Computed values

When Mn replacing Pt in TaPtCuZn (F-43m) (1-in-8 replacement) is calculated with BEEF-vdW (remark: doubtful: it includes the strain energy of another functional's geometry), the substitution energy E_sub is 1.66 eV.

When the (100) surface of Fe2Co5Ge (Pbam) (4.9 Å film) is calculated with DFT (r2SCAN), the vacuum work function is 4.36 eV.

We ran HSE03 on a (110) slab of In3Te (P4/mmm) (11.1 Å thick) (remark: doubtful) and found that its N(E) within ~0.2 eV of EF is 0.304 states/eV per atom.

When Pt replacing Mn in Ca2MnSbO6 (P2_1/m) (1-in-4 replacement) is calculated with optPBE-vdW (remark: not the ground state), the calculated maximum gap around the Fermi energy is 0.233 eV and the calculated E_gap (HOMO-LUMO) is 0.000 eV.

When ordered Ba0.8Sr0.2Zn (P4/mmm) is calculated with hybrid DFT (HSE06), the N(E) within ~0.2 eV of EF is 0.696 states/eV per atom.

We ran SCAN+rVV10 on Ga replacing Ti in Ba3HfTi2O9 (P-3m1) (1-in-6 replacement) and found that its calculated maximum gap around the Fermi energy is 2.804 eV and its calculated E_gap (HOMO-LUMO) is 0.000 eV.

We ran DFT-PBEsol on TaWMo (I4mm) and found that its V/N is 16.1 Å³/atom.

When Fe substituting for Co in Mg2RuCoSb2 (C2/c) (1 in 4) is calculated with DFT (r2SCAN), the cell parameter a is 8.548 Å, the unit-cell parameter b is 12.53 Å, the c-axis lattice parameter is 5.993 Å, the mean dopant-site bond length (CN = 12) is 2.822 Å and the relative change in mean atomic volume is 0.925 %.

We ran SevenNet-l3i5 (machine-learned potential) on Hg substituting for Zn in ZnSn2 (Fm-3m) (1 in 8) and found that its substitution energy E_sub is 0.18 eV.

When a neutral missing In atom (site 2 of 3) in In5Al (Cmmm) (36-atom simulation cell, In-rich chemical potentials) is calculated with DFT (r2SCAN) (remark: doubtful: the cells may differ in a second way, such as a distortion that only some of them made, so their differences needn't come from the stated change), the E_form is -0.12 eV.

We ran DFT (LDA) on Sb replacing Se in 2H-TaSe2 (P6_3/mmc) (6.25% Sb-doped) (remark: doubtful: the cells may differ in a second way, such as a distortion that only some of them made, so their differences needn't come from the stated change) and found that its N(E) within ~0.4 eV of EF is 0.690 states/eV per atom.

We ran rMS-RPBEl on a (100) slab of VPt4Pd2 (C2/m) (8.6 Å thick) and found that its N(E) within ~0.2 eV of EF is 1.166 states/eV per atom.

When a (100) slab of InAlTe3 (P2_1/c) (12.4 Å thick) is calculated with DFT-PBEsol, the calculated smallest direct gap is 0.895 eV.

We ran DFT-PBEsol on a neutral missing N atom (site 1 of 2) in Ga5N2PAs2 (Cm) (30-site supercell, all Δμ = 0 relative to the elemental phases) and found that its E_form is 0.82 eV.

We ran SevenNet-l3i5 (machine-learned potential) on Mg2Pt2ZnIn (P-4m2) and found that its V/N is 20.4 Å³/atom.

We ran rVV10 on neutral antisite Pb on the Hg sublattice in Pb2HgS2I2 (C2/m) (35-site supercell, all Δμ = 0 relative to the elemental phases) and found that its E_form is -0.18 eV.